Computed values

crystal  system  theory  remark  result
silanol-terminated SiO₂(101) in the α-cristobalite structure, αOH = 4.9 OH/nm² (single silanols only)  reaction O-SnMe(NMe2)2* + O3 → O-Sn(NMe2)2(OOOMe)* (oxidant's insertion; following O-H* + SnMe(NMe2)3 → O-SnMe(NMe2)2* + HNMe2; the grafted Sn is bonded to one O of the surface), 1.63 nm² cell  transition-state theory on HSE06-D3(BJ)//r2SCAN+rVV10  not checked against measurements; a spin crossing wasn't calculated; a structure isn't fully relaxed; its electronic state is in doubt; one determinant describes ozone poorly  log10 of the gas-surface reaction rate in s⁻¹ per free site at a reactant gas pressure of 1 Torr and 100 °C -4.9; log10 of the gas-surface reaction rate in s⁻¹ per free site at a reactant gas pressure of 1 Torr and 200 °C -3.5; log10 of the gas-surface reaction rate in s⁻¹ per free site at a reactant gas pressure of 1 Torr and 300 °C -2.6; log10 of the gas-surface reaction rate in s⁻¹ per free site at a reactant gas pressure of 1 Torr and 400 °C -1.9
Si(110) surface with each topmost Si atom bonded to one H atom  etch step (*Si)(*SiH)2Si(OCH3) + HF(g) → (*Si)(*SiH)SiF(OCH3) + *SiH2 (HF breaking the Si-Si chain bond), 1.25 nm² cell  transition-state theory on RPBE//r2SCAN+rVV10  r2SCAN+rVV10 missed its lab check on barriers  log₁₀[r(1 Torr, 25 °C)/s⁻¹] for reaction from the gas phase (r per free site) -26.6; log₁₀[r(1 Torr, 250 °C)/s⁻¹] for reaction from the gas phase (r per free site) -14.0; log₁₀[r(1 Torr, 600 °C)/s⁻¹] for reaction from the gas phase (r per free site) -7.2
2×1-reconstructed 3C-SiC(001) surface, otherwise fully H-terminated  reaction H(g) + NH2* → NH* + H2(g) (abstraction by a radical) at a surface Si atom, a neighbouring Si bears H, 1.52 nm² cell  transition-state theory on rev-vdW-DF2//r2SCAN+rVV10  r2SCAN+rVV10 missed its lab check on barriers  log10 of the gas-surface reaction rate in s⁻¹ per free site at a reactant gas pressure of 1 Torr and 1100 °C 4.7; log10 of the gas-surface reaction rate in s⁻¹ per free site at a reactant gas pressure of 1 Torr and 1350 °C 4.8; log10 of the gas-surface reaction rate in s⁻¹ per free site at a reactant gas pressure of 1 Torr and 1600 °C 4.8
(0001) face of β-Si₃N₄ bearing 6.0 NH₂ and 6.0 NH per 100 Å²  reaction Si-N-H* + AlMe3 → Si-N-AlMe2* + CH4 (next cycle's ligand exchange; following N-H* + SiCl4 → N-SiCl3* + HCl and then N-SiCl3* + NH3 → N-SiCl2(NH2)* + HCl and then N-SiCl2(NH2)* + NH3 → N-SiCl(NH2)2* + HCl and then N-SiCl(NH2)2* + NH3 → N-Si(NH2)3* + HCl; the grafted Si is bonded to one NH of the surface), 1.50 nm² cell  transition-state theory on HSE06-D3(BJ)//r2SCAN+rVV10 with a CCSD(T) cluster correction  r2SCAN+rVV10 missed its lab check on barriers  log10 of the pseudo-first-order rate constant (s⁻¹) for reaction of a free site with the gas at 1 Torr and 400 °C 0.8; decadic logarithm of the unimolecular rate constant (s⁻¹) for reaction of the adsorbed complex at 100 °C -6.1; decadic logarithm of the unimolecular rate constant (s⁻¹) for reaction of the adsorbed complex at 200 °C -2.3; decadic logarithm of the unimolecular rate constant (s⁻¹) for reaction of the adsorbed complex at 300 °C 0.1; decadic logarithm of the unimolecular rate constant (s⁻¹) for reaction of the adsorbed complex at 400 °C 1.9
clean RuAl(110)  etch step CH3F(g) → CH (on 2 Al and 2 Ru) + F (on 1 Al) + 2 H (each on 1 Al and 2 Ru) (CH3F breaking its C-F bond), 1.00 nm² cell  transition-state theory on RPBE//r2SCAN+rVV10  not checked against measurements; its electronic state is in doubt; other bonds change too; r2SCAN+rVV10's magnetism here may be an artefact; the saddle may be that of another motion  log10 of the rate of passing over the activation barrier in s⁻¹ per available site, gas reactant at 1 Torr, 25 °C -8.7; log10 of the rate of passing over the activation barrier in s⁻¹ per available site, gas reactant at 1 Torr, 250 °C -3.8; log10 of the rate of passing over the activation barrier in s⁻¹ per available site, gas reactant at 1 Torr, 600 °C -0.9
H-terminated Si₀.₅Ge₀.₅(100)-(2×1) surface with one H per dimer atom  etch step Cl2(g) → Cl (on a further Ge) + Cl (on a further Si), with the surface's Si-Ge parted (the first reaction of Cl2 near the Si-Ge dimer bond of (*Ge)2(*GeH)SiH), near the site: one Ge atom starts bonded to H at 1.54, Si at 2.40, Si at 2.41, Si at 2.44 Å, 1.22 nm² cell  transition-state theory on r2SCAN+rVV10  this method missed its lab check on barriers; another bond may react more easily; one random arrangement of the alloy  log10 of the rate of passing over the activation barrier in s⁻¹ per available site, gas reactant at 1 Torr, 25 °C 1.0; log10 of the rate of passing over the activation barrier in s⁻¹ per available site, gas reactant at 1 Torr, 250 °C 1.6; log10 of the rate of passing over the activation barrier in s⁻¹ per available site, gas reactant at 1 Torr, 600 °C 2.1; common logarithm of the elementary-step rate constant in s⁻¹ at 25 °C, referenced to the adsorbed state 7.1; common logarithm of the elementary-step rate constant in s⁻¹ at 250 °C, referenced to the adsorbed state 9.2; common logarithm of the elementary-step rate constant in s⁻¹ at 600 °C, referenced to the adsorbed state 10.3
Ge(111), with one F on each top Ge atom  etch step (*Ge)3GeF + H2O(g) → (*Ge)3Ge(OH) + HF(g) (H2O replacing F), 1.25 nm² cell  transition-state theory on ωB97M-V//r2SCAN+rVV10 with a CCSD(T) cluster correction  r2SCAN+rVV10 missed its lab check on barriers  log10 of the rate of passing over the activation barrier in s⁻¹ per available site, gas reactant at 1 Torr, 25 °C -3.2; log10 of the rate of passing over the activation barrier in s⁻¹ per available site, gas reactant at 1 Torr, 250 °C -1.1; log10 of the rate of passing over the activation barrier in s⁻¹ per available site, gas reactant at 1 Torr, 600 °C 0.2; common logarithm of the elementary-step rate constant in s⁻¹ at 25 °C, referenced to the adsorbed state -1.3; common logarithm of the elementary-step rate constant in s⁻¹ at 250 °C, referenced to the adsorbed state 4.3; common logarithm of the elementary-step rate constant in s⁻¹ at 600 °C, referenced to the adsorbed state 7.3
chlorinated monoclinic HfO2(-111), with 9.2 Cl per nm²  ligand transfer Cl* + Hdmae → dmae* + HCl (dmae = 2-dimethylaminoethoxide), which hands dmae to a top Hf atom (originally bonded to 4 O and 3 Cl), 1.31 nm² cell  transition-state theory on r2SCAN+rVV10  this method missed its lab check on barriers; a lower path may exist; includes the strain of a crowded layer  log10 of the rate of passing over the activation barrier in s⁻¹ per available site, gas reactant at 1 Torr, 150 °C -6.9; log10 of the rate of passing over the activation barrier in s⁻¹ per available site, gas reactant at 1 Torr, 250 °C -5.6; log10 of the rate of passing over the activation barrier in s⁻¹ per available site, gas reactant at 1 Torr, 350 °C -4.8; common logarithm of the elementary-step rate constant in s⁻¹ at 150 °C, referenced to the adsorbed state -1.4; common logarithm of the elementary-step rate constant in s⁻¹ at 250 °C, referenced to the adsorbed state 1.3; common logarithm of the elementary-step rate constant in s⁻¹ at 350 °C, referenced to the adsorbed state 3.2
bare (110) face of AlAs  reaction Si2H6(g) → SiH3* + SiH3* (dissociative adsorption; SiH3 goes to the Al atom and SiH3 to the As atom) at two bonded surface atoms (bare Al and bare As), 1.36 nm² cell  transition-state theory on RPBE//r2SCAN+rVV10  r2SCAN+rVV10 missed its lab check on barriers  log10 of the pseudo-first-order rate constant (s⁻¹) for reaction of a free site with the gas at 1 Torr and 400 °C -8.2; log10 of the pseudo-first-order rate constant (s⁻¹) for reaction of a free site with the gas at 1 Torr and 550 °C -6.3; log10 of the pseudo-first-order rate constant (s⁻¹) for reaction of a free site with the gas at 1 Torr and 700 °C -5.0
hydroxylated α-Al2O3(0001), with 15.3 bridging OH per nm²  reaction O-ZnEt* + H2O → O-Zn(OH)* + C2H6 (co-reactant's ligand exchange; following O-H* + ZnEt2 → O-ZnEt* + C2H6; the grafted Zn is bonded to one O and two OH of the surface), 1.37 nm² cell  transition-state theory on RPBE//r2SCAN+rVV10  r2SCAN+rVV10 missed its lab check on barriers; the reference surface relaxed to a lower form  log10 of the pseudo-first-order rate constant (s⁻¹) for reaction of a free site with the gas at 1 Torr and 100 °C -12.0; log10 of the pseudo-first-order rate constant (s⁻¹) for reaction of a free site with the gas at 1 Torr and 200 °C -8.9; log10 of the pseudo-first-order rate constant (s⁻¹) for reaction of a free site with the gas at 1 Torr and 300 °C -6.8; log10 of the pseudo-first-order rate constant (s⁻¹) for reaction of a free site with the gas at 1 Torr and 400 °C -5.4; decadic logarithm of the unimolecular rate constant (s⁻¹) for reaction of the adsorbed complex at 100 °C -4.5; decadic logarithm of the unimolecular rate constant (s⁻¹) for reaction of the adsorbed complex at 200 °C -0.9